formula & symmetry & method & remark & formation energy [eV/atom] & measured \\
\hline
MoW$_{2}$O$_{9}$ & P$\bar{3}$m1 & r²SCAN & - & -2.16 & - \\
TaCo$_{3}$Al$_{2}$ & Pmma & MACE-MPA-0 (machine-learned potential) & - & -0.45 & - \\
PdCo6AgIn4 & Pmm2 & GGA-PBEsol & doubtful: it includes the strain energy of another functional's geometry & 0.23 & - \\
LaScSb & I4/mmm & MACE-MPA-0 (machine-learned potential) & - & -0.89 & - \\
ordered SnS$_{0.5}$Se$_{0.5}$ & R$\bar{3}$m & PET-MAD-S 1.6 (machine-learned potential) & - & -0.42 & - \\
LaScNb2O8 & C2 & PBE+rVV10L & doubtful: it includes the strain energy of another functional's geometry & -3.14 & - \\
NiCu & P4/nmm & WC & - & 0.02 & - \\
ZrGeSi$_{2}$N$_{4}$O$_{2}$ & P1 & SevenNet-0 (machine-learned potential) & - & -1.40 & - \\
Pb2SSe & P4/nmm & TPSS & doubtful: it includes the strain energy of another functional's geometry & -0.56 & - \\
rock-salt NiH & - & PET-OMat-S (machine-learned potential) & - & -0.05 & formation enthalpy -0.0228 eV/atom \\
TaNbMoWAs$_{8}$ & Cm & GGA-PBEsol & - & -0.38 & - \\
δ-TiH$_{2}$ & Fm$\bar{3}$m & DFT-LDA & doubtful: it includes the strain energy of another functional's geometry & -0.74 & formation enthalpy -144 kJ/mol (cubic, 298 K) \\